DFT-r2SCAN run on Ti2CN in #141, diffusion of titanium-site nickel via titanium vacancies, an ordered alloy finished: Bader charge on Ni in the most stable configuration = 0.90 e, Ni magnetic moment in the lowest-energy configuration = 1.19 μB, ΔV_rel (ground state) = -2.7 Å³, shortest Ni-C distance in the lowest-energy state = 2.05 Å, shortest Ni-N distance in the lowest-energy state = 2.20 Å
r²SCAN+rVV10 run on hydroxylated α-Al2O3(0001) slab carrying 15.3 bridging OH groups per square nanometer of surface, C atom (bonded to 3 H and O; one of 4 alike) of intact adsorbed Zr(OMe)4, coverage 0.73 per nm² finished: bond length d(C-H) = 1.10 Å, bond length d(C-O) = 1.40 Å, vertical offset Δz from the highest non-H atom of the pre-adsorption surface = 3.3 Å
optB88-vdW//rev-vdW-DF2 run on the reaction SiH3CH3* → CH3* + SiH3* on Si-terminated tetragonal WSi2(112) precovered with 14.5 Si per nm², 1.24 nm² cell (remark: the same calculation in rev-vdW-DF2 missed its lab check on clean surfaces' barriers; the surface itself rearranges; an adsorbed state may be short-lived; the layer rearranges into a lower form than its reference; the search may have missed a lower arrangement of the layer) finished: transition-state energy relative to the separately adsorbed products = 3.87 eV
PBE0-D3(BJ)//ωB97X-D3(BJ) run on reactant complex of the gas-phase ligand exchange Hf(N(CH3)2)3Cp + AlH3 → HfH(N(CH3)2)3 + AlH2Cp, singlet (remark: not checked against measurements) finished: enthalpy change from the free reactants at 298 K = -164.2 kJ mol⁻¹
CCSD(T)//PBE0-D3(BJ) run on gas-phase reaction [RhCl(CO)2]2 → 2 RhCl(CO)2 (remark: not checked against measurements) finished: reaction enthalpy for dissociation at 298 K = 261.4 kJ mol⁻¹
r²SCAN with semicore states run on a-In–Ga–Zn–O with cation ratio In:Ga:Zn = 2:1:3, Zn atom (bonded to 4 O at 1.91 to 2.16 Å), defect-free, quenched sample 5 (remark: such values missed their lab check; a learned potential made the glass) finished: ⁶⁷Zn C_Q = 34.8 MHz
DFT-HSE06 run on Al on Si's site near the interface of SiO2 on Si(001), 3.6 Å into the Si from interface 1 (remark: one site in one model; this method missed its lab check) finished: ε(0/-1) − E_VBM, Si = 0.12 eV
DFT-r2SCAN run on heavily doped AlSb (F-43m) with 3.12% substitution of Sb by Te ([Te] = 5.4×10²⁰ cm⁻³), periodic array of neutral dopants, at the undoped r2SCAN+rVV10 lattice, no spin-orbit coupling (remark: the same calculation in HSE06 missed its lab check) finished: calculated ΔEg on doping (host-like band edges) = 0.002 eV
DD-PBE0 run on one added water molecule (whole or as two hydroxyls) in amorphous Ga-Zn oxide (Ga:Zn = 1:2), at a site beside a void where it rests at charge 0 as two hydroxyls, with O bonded to Zn at 1.98 Å, Zn at 2.00 Å, Zn at 2.11 Å, and O bonded to Zn at 1.89 Å, Zn at 1.94 Å, Zn at 2.22 Å, Fermi level at the conduction band minimum, against water vapour (remark: a learned potential made the glass; not checked against measurements, and a related check on crystals missed; without dispersion; one site in one model) finished: E_f (q = 0) = -1.32 eV
DD-r²SCAN run on beta-silicon nitride in #176, nitrogen-site vacancy paired with a boron-for-silicon substitution, on the N site with 3 Si neighbours at a mean 1.73 Å, net spin 0 μB at charge 0 and 1 μB at charge -1 (remark: one charge is never the lowest (negative U); such barriers missed their lab check, and real ones can be far lower) finished: Marcus electron-capture barrier, q = 0 = 0.13 eV
HSE06 on r²SCAN+rVV10 geometries run on Zn/O co-substituted B1-Al0.67Sc0.33N (Zn on 4.17% of cation sites, O on 4.17% of anion sites), stress-free, one quasi-random Al30Sc16Zn2N46O2 cell (remark: this method missed its lab check) finished: calculated electronic band gap (counting any defect levels) = 2.6 eV
DFT-HSE06 run on baddeleyite (zirconium dioxide), strontium-for-zirconium substitution paired with a carbon-for-oxygen substitution, in its lowest form at each charge (remark: its two charges lie on unlike sites or axes; not checked against measurements) finished: ε(+2/0) − E_VBM at ΔV/V = -1.5% (hydrostatic) = 3.238 eV, ε(+2/0) − E_VBM at ΔV/V = +1.5% (hydrostatic) = 3.252 eV, defect level E(+2/0) − Ev, (001) biaxial strain of -2% = 3.273 eV, (+2/0) charge transition level above the VBM at -1% strain under uniaxial stress along [100] = 3.274 eV, (+2/0) charge transition level above the VBM at +1% strain under uniaxial stress along [100] = 3.225 eV
r²SCAN+rVV10 run on α-cristobalite SiO2(101) surface with 4.9 single silanol groups/nm², reaction Zr-O-H* + GaMe3 → Zr-O-GaMe2* + CH4 (next cycle's ligand exchange; following O-H* + ZrCl4 → O-ZrCl3* + HCl and then O-ZrCl3* + H2O → O-ZrCl2(OH)* + HCl and then O-ZrCl2(OH)* + H2O → O-ZrCl(OH)2* + HCl and then O-ZrCl(OH)2* + H2O → O-Zr(OH)3* + HCl; the grafted Zr is bonded to one O and one OH of the surface), 1.63 nm² cell (remark: not checked against measurements) finished: reactant Ead (negative for exothermic adsorption) = -0.99 eV, reaction energy from separated reactants to separated products = -1.50 eV, reaction energy from separated reactants to separated products at the most favorable site found = -1.63 eV, energy of the adsorbed products relative to the separated reactants, prior to desorption = -1.62 eV, energy cost of releasing the product molecule from the surface into the gas phase = 0.12 eV
rev-vdW-DF2 run on Ni(CH3N(CH3)CH2CHN(CH3)CH3)Cl2 adsorbate on the Al-terminated NiAl(100) slab (remark: some starts fell apart, so it may be short-lived) finished: q_Bader(ads) = -3.12 e, adsorption-induced work function change at a coverage of one adsorbate per 1.49 nm² = -0.80 eV, largest harmonic frequency of the adsorbed species = 3059 cm^-1
PBEsol ΔSCF on r²SCAN+rVV10 geometries run on Ru(0001)-(2×2) with 0.25 ML of O in hcp sites, Cl atom (bonded to Si; one of 2 alike) of intact adsorbed SiMeCl3, coverage 0.99 per nm² (remark: not checked against measurements; at best metastable, as a reacted form is lower; the hole is probably overscreened in this small cell; a charge-transfer final state, so the main line may lie higher) finished: core-level Cl 2p3/2 binding-energy shift (relative to Cl bonded to Si in gaseous SiMeCl3, after adding the adsorbate-free surface's work function) = -0.65 eV
LAK ΔSCF on r²SCAN geometries run on a-GaZnO (Ga:Zn = 5:1), O atom (neighbours Ga at 1.87 Å (which has 4 O), Ga at 1.87 Å (4 O), Zn at 1.97 Å (4 O); 2.53 Å from the defect) at an O vacancy (charge 0; the missing O was bonded to 2 Ga and 1 Zn; nearest metals Ga at 1.4 Å, Ga at 1.6 Å, Zn at 2.3 Å, Ga at 2.8 Å and Ga at 3.2 Å) (remark: not checked against measurements; a learned potential made the glass) finished: O 1s BE shift vs. mean O BE of the defect-free film = 0.40 eV
r²SCAN ΔSCF run on a-InGaO (In:Ga = 3:1), In atom (neighbours O at 2.05, 2.15, 2.21, 2.25 and 2.32 Å; H at 1.94 Å; nearest metal In at 3.01 Å; 1.94 Å from the defect) at an O vacancy holding one H (charge +1; as H on metal; the missing O was bonded to 4 In; nearest metals In at 2.2 Å, In at 2.4 Å, In at 2.6 Å, In at 2.7 Å and Ga at 2.9 Å) (remark: not checked against measurements; a learned potential made the glass; without the cell's charged background, about 0.2 eV higher per unit of positive charge) finished: In 3d BE shift vs. mean In BE of the defect-free film = -0.06 eV
harmonic transition-state theory on rev-vdW-DF2 run on the reaction SiH2Cl2* → SiH2Cl* + Cl* on Co/Si-terminated CoSi(100) precovered with 2.6 acac per nm², 1.56 nm² cell, acac: acetylacetonate (remark: this method missed its lab check on clean surfaces' barriers; it may split as it lands; the barrier may be too low, as DFT didn't follow the whole path) finished: lg(k_fwd/s⁻¹) at 200 °C = 1.9, lg(k_fwd/s⁻¹) at 300 °C = 3.6, lg(k_fwd/s⁻¹) at 400 °C = 4.8
rev-vdW-DF2//r²SCAN+rVV10 run on (100) surface of β-ZrF4, ligand transfer F* + Al(CH3)3 → CH3* + AlF(CH3)2, which hands CH3 to a top Zr atom (originally bonded to 6 F), 1.54 nm² cell (remark: not checked against measurements) finished: energy of the most strongly bound state found relative to the separated reactants = -1.43 eV, ΔE_rxn from the most strongly bound state found to the separated products = 1.72 eV
transition-state theory on rev-vdW-DF2//r²SCAN+rVV10 run on clean InN (11-20), reaction GeH4(g) → GeH3* + H* (dissociative adsorption; GeH3 goes to the N atom and H to the In atom) at two bonded surface atoms (bare In and bare N), 1.40 nm² cell (remark: r2SCAN+rVV10 missed its lab check on barriers) finished: log10 of the reaction rate per free site in s⁻¹ from the gas at 1 Torr and 400 °C = 0.4, log10 of the reaction rate per free site in s⁻¹ from the gas at 1 Torr and 550 °C = 0.8, log10 of the reaction rate per free site in s⁻¹ from the gas at 1 Torr and 700 °C = 1.1, lg(k/s⁻¹), adsorbed state → TS, at 400 °C = 7.5, lg(k/s⁻¹), adsorbed state → TS, at 550 °C = 8.3, lg(k/s⁻¹), adsorbed state → TS, at 700 °C = 8.8
DFT-r2SCAN run on C diffusion along the coincidence interface of Rh(111) with bcc Ta(110), matched at 6:5 surface cells, rotated by 19.5°, Ta strained by -0.4% and -2.4% (remark: this method missed its lab check; an idealized interface; metastable, as the host can rebuild around the defect; the defect probably lies lower away from the interface) finished: total activation energy for diffusion along [-101] = 0.90 eV, total activation energy for diffusion along [1-21] = 0.90 eV, change in diffusion activation energy from bulk to boundary (direction of lowest activation energy) = -0.71 eV, activation energy in the easiest direction minus the bulk value, plus the segregation energy = -1.67 eV
G0W0@ωB97X-D3(BJ)//ωB97X-D3(BJ) run on gaseous IrCp(C2H4), name: (cyclopentadienyl)(ethylene)iridium (remark: not checked against measurements) finished: electron binding energy of occupied level 7, numbered downward from the highest with degenerate levels taken together = 12.2 eV, electron binding energy of occupied level 8, numbered downward from the highest with degenerate levels taken together = 13.5 eV, electron binding energy of occupied level 9, numbered downward from the highest with degenerate levels taken together = 13.7 eV, electron binding energy of occupied level 10, numbered downward from the highest with degenerate levels taken together = 14.3 eV, electron binding energy of occupied level 11, numbered downward from the highest with degenerate levels taken together = 14.6 eV, electron binding energy of occupied level 12, numbered downward from the highest with degenerate levels taken together = 15.1 eV
HSE06 ΔSCF run on HfO2 film on the Si(001) substrate, Si atom (bonded to 1 O at 1.62 Å, 1 N at 1.84 Å and 2 Si at 2.41 to 2.44 Å; bonded to the added N; 0.8 Å into the Si from the interface) at a Si dangling bond (backed by three Si) with N in place of the Si (charge 0; 1.2 Å into the Si from the interface) in a stack (remark: atoms' shifts narrowly missed their lab check; one small model of the interface; the frozen core made Si's shifts 12% too large in test molecules) finished: Si 2p chemical shift relative to the same atom in the absence of the defect = 0.63 eV
r²SCAN on HSE06 geometries run on C in Fd-3m, vanadium (V, which isn't a vacancy) on C's site, charge -1, spin 1, about Td symmetry, nucleus: C with 4 C at 1.54 Å, 3.56 Å from the atom with the most spin, mean of 6 alike finished: integrated spin magnetization in the atom's Voronoi volume = 0.000 electrons
DFT-r2SCAN run on orthorhombic strontium bismuth tantalate in #36, carbon-for-strontium substitution finished: Bader charge on C for defect charge state q = +2 = 2.27 e, Bader charge on C for defect charge state q = 0 = 1.25 e
DD-r²SCAN run on GaN (gallium nitride), nitrogen-site vacancy paired with a zinc-for-gallium substitution, net spin 0 μB at charge +2 and 1 μB at charge +1 (remark: one charge is never the lowest (negative U)) finished: ΔQ (+2/+1) = 3.93 amu^½ Å, maximum ionic displacement between the +2 and +1 charge states = 0.25 Å
r²SCAN on HSE06 geometries run on monoclinic HfO2 in P21/c, W on Hf's site next to Zr on Hf's site, charge +1, spin 1/2, about C1 symmetry, nucleus: O with 1 W at 1.95 Å and 2 Hf at 2.12 to 2.21 Å, 1.95 Å from the atom with the most spin (remark: in a test radical the isotropic part was over 25% off the all-electron value) finished: a_iso(¹⁷O) = -2.93 MHz, anisotropic ¹⁷O hyperfine coupling constant b (A∥ = a + 2b) = -5.50 MHz
LDA on r²SCAN+rVV10 geometries run on Mo(110)/w-Al0.67Sc0.33N(0001)/Mo(110) capacitor in short circuit, 8 cation planes thick, ordered alloy with zigzag chains of the rarer cation, at +1% biaxial strain, bcc Mo strained to fit the film, abrupt single-domain model (remark: the same calculation in r2SCAN+rVV10 missed its lab check; includes any change in the interface's bonding) finished: change in electron barrier height on polarisation reversal (pointing away from the electrode minus towards it) = -0.27 eV
RPBE//rev-vdW-DF2 run on CHC(O)CCO* → CHC(C)O* + CO* on Ir(100) (remark: not checked against measurements) finished: energy change of the surface reaction, each species adsorbed on its own = -0.95 eV
r²SCAN with semicore states run on amorphous In-Ga oxide (In:Ga = 2:1), O atom (bonded to 3 In at 2.03 to 2.11 Å), defect-free, quenched sample 4 (remark: such values missed their lab check; a learned potential made the glass) finished: NQCC C_Q for ¹⁷O = 4.47 MHz
ωB97M-V with measured sublimation enthalpies and rev-vdW-DF2's formation energy of the solid run on reaction Cu(acac)2(g) + 3/2 [AlI3]2(g) + 5/2 H2(g) → CuAl(s) + 2 Al(acac)I2(g) + 5 HI(g), acac: acetylacetonate (remark: this method missed its lab check) finished: ΔH_298K for the reaction = 0.32 eV
HSE06 on r²SCAN+rVV10 geometries run on Ti-doped polar orthorhombic HfO2 (Pca2₁) with Ti on 6.25% of cation sites, (001) film at +1% biaxial strain, one quasi-random Hf30Ti2O64 cell, lowest unconstrained path found for polarization reversal in 32 formula units (remark: not checked against measurements; the path passes a structure below both polar states; the saddle is unconfirmed) finished: barrier height for polarization switching = 5.6 meV per formula unit